Computed values

At the r2SCAN with a full core hole level, an O atom (neighbours Ga at 1.89 Å (which has 5 O), Ga at 1.92 Å (5 O), In at 2.17 Å (5 O)) in amorphous In-Ga-Zn-O (In:Ga:Zn = 2:1:2) (quenched structure 6, no defects, broadening of 1 eV, energy axis shifted so the ZnO peak matches experiment) (remark: not checked against measurements; a learned potential made the glass) shows a cross section at the 1st of 4 maxima in the O K-edge NEXAFS spectrum of 1.05 Mb, a X-ray absorption cross-section σ at the 2nd of 4 O K-edge peaks of 0.72 Mb, an O K-edge absorption cross section at the 3rd of 4 peaks of 0.74 Mb and a maximum cross-section of the 4th of 4 peaks in the O K-edge absorption spectrum of 0.46 Mb.
At the RPBE level, W substituting for Ti at the coincidence interface of C54 TiSi2(001) with Ta-terminated WC-type TaN(0001) (one solute atom per 1.38 nm², matched at 7:19 surface cells, rotated by 4.2°, TaN strained by -1.2% and -1.8%, with a the shortest axis and c the longest) (remark: the same calculation in r2SCAN missed its lab check; an idealized interface, with no sites tried inside the TaN; the conductor would break within itself first) shows a change in ideal work of separation per segregant atom, Rice-Wang thermodynamic model, segregant on the TaN fracture surface (negative if embrittling) of 2.57 eV.
At the r2SCAN+rVV10 level, Mn replacing Al at the coincidence-site interface joining the (111) face of Al3Sc to a graphene bilayer (one solute per 0.87 nm² of interface, 3:16 surface-cell match, rotation angle 30°, graphene under 1.8% and 1.8% in-plane strain) (remark: not checked against measurements; an idealized interface, with no sites tried inside the graphene) shows a ΔEFS of a substitutional solute, bulk Al3Sc site to Al3Sc fracture surface (negative if bound) of 0.26 eV.
According to PBEsol, the band of the antisymmetric N-C stretch of CH3 bonded to N (mixed with the rock of CH3 bonded to N; one mode per cell) at the reacting site after the step O-Hf(C5H5)(NMe2)2* → O-HfH(C5H5)(NMe2)* + MeN=CH2 (earlier: HfCp(NMe2)3 binds at O-H and loses NMe2 as HNMe2) on SiO2(101) (α-cristobalite, 4.9 single silanols/nm²) (1.6 nm² supercell) (remark: not checked against measurements; the product may have lower forms; rough, from few k-points) has a sum of the two in-plane components of the infrared intensity per cell of 1.5 km/mol.
According to optB88-vdW//rev-vdW-DF2, MoI4 on the (110) surface of molybdenum precovered with 14.3 aluminum atoms per nm² (1.12 nm² surface supercell) (remark: the same calculation in rev-vdW-DF2 missed its lab check on clean surfaces) has an adsorption energy (negative values indicate binding) of -4.35 eV.
According to HSE06, a pair made of H in an interstitial position and Zn substituting for Al in alpha-alumina (R-3c, #167) (charge +1, spin 1/2, about C1 symmetry, nucleus: O with 3 Al at 1.87 to 1.90 Å and 1 Zn at 2.23 Å, 2.63 Å from the atom with the most spin) has an isotropic part of the ¹⁷O hyperfine tensor of -6.64 MHz, a ¹⁷O anisotropic HFCC A_aniso (A∥ = A_iso + 2A_aniso) of -6.53 MHz, a quadrupolar coupling constant χ of oxygen-17 of 2.91 MHz, an asymmetry of the EFG tensor of 0.12, a Voronoi atomic spin population ρ of 0.036 electrons and a l = 0 projected spin population in the atom's PAW sphere of 0.001 electrons.
At the LAK on r2SCAN geometries level, an O atom (neighbours Ga at 1.86 Å (which has 3 O), Ga at 1.91 Å (5 O), Ga at 1.96 Å (5 O); 2.92 Å from the defect) at interstitial H (charge -1; as H on metal; nearest metals Ga at 1.5 Å, Ga at 2.5 Å, Ga at 2.8 Å, Ga at 2.9 Å and Ga at 2.9 Å) in amorphous Ga-Zn mixed oxide with a molar Ga-to-Zn ratio of 5:1 (remark: such values missed their lab check; a learned potential made the glass; usually not the lowest form at this charge; includes a lasting rearrangement of the glass; the sign means little, as η is near 1) shows a ¹⁷O NMR quadrupolar coupling parameter C_Q of -3.93 MHz and an asymmetry ηQ of the quadrupole coupling tensor of 0.94.
According to HSE06, Au on Si's site next to Ge on Si's site in diamond cubic Si (Fd-3m) (charge 0, spin 3/2, about C3v symmetry, nucleus: Ge with 3 Si at 2.38 Å and 1 Au at 2.52 Å, part of the defect, 2.52 Å from the atom with the most spin) (remark: the ground state is unsure; the isotropic part lacks core polarization) has an a_iso(⁷³Ge) of -15.5 MHz and a ⁷³Ge anisotropic hf coupling A_aniso (A∥ = A_iso + 2A_aniso) of -5.18 MHz.
At the r2SCAN on HSE06 geometries level, a pair made of a N vacancy and Si substituting for B in cubic boron nitride (charge -1, spin 1/2, about C1 symmetry, nucleus: N with 3 B at 1.54 to 1.56 Å and 1 Si at 1.89 Å, 4.03 Å from the atom with the most spin) shows a ¹⁴N nuclear quadrupole coupling constant of -1.26 MHz and a Voronoi atomic spin population ρ of 0.039 electrons.
At the transition-state theory on PBEsol with r2SCAN+rVV10's prefactor level, a lone cobalt adatom on a pseudomorphic Cu monolayer film on Ir(111) (remark: not checked against measurements; the added element's arrangement is assumed) shows a single-path hopping rate in the most favorable direction at 25 °C of 3.6e+10 s⁻¹ and a single-path hopping rate in the most favorable direction at 100 °C of 8.4e+10 s⁻¹.
According to r2SCAN+rVV10, a free-standing (210) film of 8 cation layers cut from antipolar orthorhombic (Pbca) Hf0.5Zr0.5O2 (indexed on a 10.0 × 5.2 × 5.1 Å cell, Hf and Zr in alternate planes, with 3 H2O taken up on each face per 73 Å² cell) (remark: not checked against measurements; sensitive to the arrangement of H) has an avg. bond length of OH bound to 3 cations (higher-E_vac face) of 2.29 Å and a mean q_Bader of OH bound to 3 cations (face with higher E_vac) of -0.70 e.
According to r²SCAN, Ru substituting for Sn in inverse spinel zinc orthostannate (P4122, #91) has a net atomic charge of Ru from Bader analysis, defect charge state +2 of 2.16 e, a net atomic charge of Ru from Bader analysis, defect charge state +1 of 2.10 e, a net atomic charge of Ru from Bader analysis, defect charge state 0 of 1.85 e and a net atomic charge of Ru from Bader analysis, defect charge state -1 of 1.51 e.